We ran DFT (PBEsol) on Mo2CoB2 (Immm) (+1% biaxial strain in the (001) plane) and found that its mean atomic volume is 10.2 Å³ per atom.